r²SCAN+rVV10 predicts that KLuTe2 (R-3m) has a volume of 33.7 Å³ per atom.